* hydroxylated (001) surface of monoclinic HfO₂ with 7.6 bridging OH groups per nm², surface O atom (bonded to 2 Hf, and to Mo of the adsorbate; 0.9 Å below the adsorbate-free surface's top heavy atom) beside the adsorbed product of the step O-H* + MoO2Cl2 → O-MoO2Cl* + HCl, coverage 0.95 per nm²: PBEsol ΔSCF on r2SCAN+rVV10 geometries (remark: its lab check passed, but had no case like this; the product may have lower forms) core-level O 1s binding energy (from the vacuum level of the adsorbate-free surface, calibrated to one measured line) 534.85 eV, core-level O 1s binding-energy shift (relative to the substrate's own line) -0.56 eV
* clean amorphous Al₂O₃, surface O atom (bonded to 3 Al; 3.2 Å below the adsorbate-free surface's top heavy atom) beside reacted H2O (split into OH (on Al) and H (on O)), coverage 0.90 per nm²: PBEsol ΔSCF on r2SCAN+rVV10 geometries (remark: one small patch, and a learned potential made the glass; other products may be lower) core-level O 1s binding energy (from the vacuum level of the adsorbate-free surface, calibrated to one measured line) 537.08 eV, core-level O 1s binding-energy shift (relative to the substrate's own line) 0.19 eV
* α-cristobalite SiO₂(101) surface with 4.9 single silanol groups per nm², O atom (in a molecule with no bond to the surface; bonded to H and S; donating an H bond to O) of intact adsorbed MeSO3H, coverage 0.61 per nm²: HSE06 ΔSCF on r2SCAN+rVV10 geometries (remark: its lab check passed, but had no case like this) core-level O 1s binding energy (from the vacuum level of the adsorbate-free surface, calibrated to one measured line) 539.21 eV, core-level O 1s binding-energy shift (relative to the substrate's own line) 1.26 eV
* 0.25 ML O(fcc)/Ir(111)-(2×2), O atom (in C2F3O2; bonded to C, and to Ir of the surface; one of 2 alike) of reacted CF3COOH (split into C2F3O2 (on Ir) and H (on O)), coverage 0.98 per nm²: PBEsol ΔSCF on r2SCAN+rVV10 geometries (remark: its lab check passed, but had no case like this; other products may be lower) core-level O 1s binding energy (from the Fermi level, calibrated to one measured line) 531.90 eV
* hydroxylated rutile SnO2(110), with 4.7 terminal OH and 4.7 bridging OH per nm², surface O atom (bonded to Sn, and to Hf of the adsorbate; level with the adsorbate-free surface's top heavy atom) beside the adsorbed product of the step O-H* + HfCl4 → O-HfCl3* + HCl, coverage 0.78 per nm²: HSE06 ΔSCF on r2SCAN+rVV10 geometries (remark: its lab check passed, but had no case like this; the product may have lower forms) core-level O 1s binding energy (from the vacuum level of the adsorbate-free surface, calibrated to one measured line) 535.19 eV, core-level O 1s binding-energy shift (relative to the substrate's own line) -0.84 eV
* Si₀.₅Ge₀.₅(100)-(2×1) slab whose dimer atoms each carry one H, O atom (in C5H3F6O2; bonded to C, and to Si of the surface; accepting an H bond from O) of reacted hexafluoroacetylacetone (enol) (turned into C5H3F6O2 (with H from the slab, on Si)), coverage 0.82 per nm²: r2SCAN ΔSCF on r2SCAN+rVV10 geometries (remark: its lab check passed, but had no case like this; one random arrangement of the alloy; other products may be lower) core-level O 1s binding energy (from the vacuum level of the adsorbate-free surface, calibrated to one measured line) 537.02 eV
* bare Ru(0001) surface, O atom (bonded to H and C, and to Ru of the surface) of intact adsorbed EtOH, coverage 0.99 per nm²: RPBE ΔSCF on r2SCAN+rVV10 geometries core-level O 1s binding energy (from the Fermi level, calibrated to one measured line) 532.85 eV
* hydroxylated wurtzite ZnO(0001), with 5.6 bridging OH per nm², surface O atom (bonded to H and Zn, and to W of the adsorbate; 0.8 Å above the adsorbate-free surface's top heavy atom) beside the adsorbed product of the step O-H* + WF6 → O-WF5* + HF, coverage 0.92 per nm²: HSE06 ΔSCF on r2SCAN+rVV10 geometries (remark: its lab check passed, but had no case like this; the slab has an unscreened polarization field; the slab's own field lowers the top's lines by roughly 0.2 eV against the substrate's; the product may have lower forms; less sure, as electrons probably drifted into a level that the hole pulls down) core-level O 1s binding energy (from the vacuum level of the adsorbate-free surface, calibrated to one measured line) 534.70 eV, core-level O 1s binding-energy shift (relative to the substrate's own line) 1.58 eV
* monoclinic HfO2(010) between TiN(001) electrodes with 3.7 more O per nm², O atom (bonded to 3 Hf at 2.00 to 2.13 Å; 2.8 Å from the defect's centre; 4.2 Å into the monoclinic HfO2(010) from the electrode's outer plane) at F on O's site (2.0 Å into the monoclinic HfO2(010) from the electrode's outer plane) in a stack: PBEsol ΔSCF on r2SCAN geometries (remark: atoms' shifts narrowly missed their lab check; one small model of the interface; the oxide's binding energies are probably too high) core-level O 1s binding energy (from the Fermi level, calibrated to one measured line) 530.84 eV
* Ti₃AlC(001)/monoclinic HfO₂(001)/Ti₃AlC(001), O atom (bonded to 3 Hf at 2.04 to 2.24 Å; 4.7 Å into the monoclinic HfO2(001) from the electrode's outer plane) in a stack: LAK ΔSCF on r2SCAN geometries (remark: atoms' shifts narrowly missed their lab check; one small model of the interface; the stack's own moments are left out; the oxide's binding energies are probably too high) core-level O 1s binding energy (from the Fermi level, calibrated to one measured line) 531.59 eV
* W(110)/m-HfO₂(010)/W(110) (+5.6 O/nm²), added O atom (bonded to 1 Hf at 2.00 Å and 2 W at 2.03 to 2.09 Å; 1.5 Å into the monoclinic HfO2(010) from the electrode's outer plane) at interstitial O (1.5 Å into the monoclinic HfO2(010) from the electrode's outer plane) in a stack: PBEsol ΔSCF on r2SCAN geometries (remark: atoms' shifts narrowly missed their lab check; one small model of the interface; the oxide's binding energies are probably too high) core-level O 1s binding energy (from the Fermi level, calibrated to one measured line) 530.58 eV
* NH₂/NH-terminated a-Si₃N₄ (4.3 NH₂ nm⁻², 4.3 NH nm⁻²), O atom (in a molecule with no bond to the surface; bonded to C; accepting an H bond from N) of intact adsorbed HCOOH, coverage 0.86 per nm²: HSE06 ΔSCF on r2SCAN+rVV10 geometries (remark: its lab check passed, but had no case like this; one small patch, and a learned potential made the glass; the surface is metastable, as it has a lower form; less sure, as electrons probably drifted into a level that the hole pulls down) core-level O 1s binding energy (from the vacuum level of the adsorbate-free surface, calibrated to one measured line) 536.13 eV
* Mo(110)/amorphous Al₂O₃/Mo(110) with an excess of 6.2 O atoms nm⁻², O atom (bonded to 3 Al at 1.77 to 2.07 Å; 1.7 Å from the defect's centre; 3.1 Å into the amorphous Al2O3 from the electrode's outer plane) at an O vacancy (3.9 Å into the amorphous Al2O3 from the electrode's outer plane) in a stack: LAK ΔSCF on r2SCAN geometries (remark: atoms' shifts narrowly missed their lab check; one small model of the interface; the stack has a lower, rebuilt form; includes a wider rearrangement of the stack; the oxide's binding energies are probably too high) core-level O 1s binding energy (from the Fermi level, calibrated to one measured line) 531.88 eV
* a-InGaZnO₄ with OH coverage of 6.9 nm⁻², surface O atom (bonded to Ga, and to Si of the adsorbate; 0.4 Å above the adsorbate-free surface's top heavy atom) beside the adsorbed product of the step O-H* + Si2Cl6 → O-Si(SiCl3)Cl2* + HCl (SiCl3 = trichlorosilyl), coverage 0.86 per nm²: PBEsol ΔSCF on r2SCAN+rVV10 geometries (remark: its lab check passed, but had no case like this; one small patch, and a learned potential made the glass; the surface is metastable, as it has a lower form; the product may have lower forms) core-level O 1s binding energy (from the vacuum level of the adsorbate-free surface, calibrated to one measured line) 536.44 eV, core-level O 1s binding-energy shift (relative to the substrate's own line) 1.79 eV
* silicon (100) surface in the 2×1 reconstruction with one hydrogen atom bonded to each dimer atom, O atom (in C5H6F3O2; bonded to H and C; donating an H bond to O) of reacted trifluoroacetylacetone (enol) (turned into C5H6F3O2 (with H from the slab, on Si)), coverage 0.85 per nm²: PBEsol ΔSCF on r2SCAN+rVV10 geometries (remark: its lab check passed, but had no case like this; other products may be lower) core-level O 1s binding energy (from the vacuum level of the adsorbate-free surface, calibrated to one measured line) 537.60 eV
* bare Mo(110) surface, O atom (bonded to C, and to 2 Mo of the surface; one of 2 alike) of intact adsorbed Mo(CO)6, coverage 0.89 per nm²: r2SCAN ΔSCF on r2SCAN+rVV10 geometries (remark: its lab check passed, but had no case like this; partly dissociated, with a bond stretched by over 18%) core-level O 1s binding energy (from the Fermi level, calibrated to one measured line) 531.15 eV
* bare MgO(100), surface O atom (bonded to 5 Mg, and to C of the adsorbate; 0.1 Å above the adsorbate-free surface's top heavy atom) beside intact adsorbed CF2, coverage 0.71 per nm²: PBEsol ΔSCF on r2SCAN+rVV10 geometries (remark: its lab check passed, but had no case like this; at best metastable, as a reacted form is lower) core-level O 1s binding energy (from the vacuum level of the adsorbate-free surface, calibrated to one measured line) 536.45 eV, core-level O 1s binding-energy shift (relative to the substrate's own line) 2.41 eV
* bare NiSi(010), in the setting Pnma, whose b is the shortest axis, O atom (bonded to 2 O) of intact adsorbed O3, coverage 0.89 per nm²: RPBE ΔSCF on r2SCAN+rVV10 geometries (remark: its lab check passed, but had no case like this; the thin slab distorts; the surface is metastable, as it has a lower form; at best metastable, as a reacted form is lower) core-level O 1s binding energy (from the Fermi level, calibrated to one measured line) 532.59 eV
* amorphous HfO2 and amorphous SiO2 between TiN(001) electrodes with 1.7 more O per nm², O atom (bonded to 2 Hf at 1.97 Å with an angle of 157°; 3.2 Å from the defect's centre; 4.5 Å into the amorphous HfO2 from the electrode's outer plane) at Al on Hf's site (2.4 Å into the amorphous HfO2 from the electrode's outer plane) in a stack: PBEsol ΔSCF on r2SCAN geometries (remark: atoms' shifts narrowly missed their lab check; one small model of the interface; includes a wider rearrangement of the stack; the oxide's binding energies are probably too high) core-level O 1s binding energy (from the Fermi level, calibrated to one measured line) 530.25 eV
* amorphous SiO2 between Ru(0001) electrodes with 1.1 more O per nm², O atom (bonded to 2 Si at 1.59 to 1.62 Å with an angle of 161°; 5.0 Å into the amorphous SiO2 from the electrode's outer plane) in a stack: r2SCAN ΔSCF (remark: atoms' shifts narrowly missed their lab check; one small model of the interface; the oxide's binding energies are probably too high) core-level O 1s binding energy (from the Fermi level, calibrated to one measured line) 532.93 eV
* TiN(001)/a-ZrO₂/TiN(001) MIM structure, O atom (bonded to 3 Zr at 2.06 to 2.11 Å; 4.2 Å into the amorphous ZrO2 from the electrode's outer plane) in a stack: PBEsol ΔSCF on r2SCAN geometries (remark: atoms' shifts narrowly missed their lab check; one small model of the interface; the stack has a lower, rebuilt form; the oxide's binding energies are probably too high) core-level O 1s binding energy (from the Fermi level, calibrated to one measured line) 531.14 eV
* clean anatase-TiO₂(001) slab, surface O atom (bonded to 3 Ti; 2.5 Å below the surface's top heavy atom; one of 9 alike): PBEsol ΔSCF on r2SCAN+rVV10 geometries (remark: the real surface's full reconstruction is left out) core-level O 1s binding energy (from the vacuum level, calibrated to one measured line) 535.51 eV
* Al₂SiO₅ on (0001) GaN, mean line of the regular O atoms inside the amorphous Al2SiO5 in a stack: PBEsol ΔSCF on HSE06 geometries (remark: one small model of the interface) core-level O 1s binding energy (from the valence band maximum of GaN, calibrated to one measured line) 530.48 eV
* La-doped HfO₂/SiO₂ dielectric stack on the (001) surface of silicon, mean line of the regular O atoms inside the amorphous SiO2 on the channel's upper face in a stack: HSE06 ΔSCF (remark: one small model of the interface) core-level O 1s binding energy (from the valence band maximum of Si, calibrated to one measured line) 532.13 eV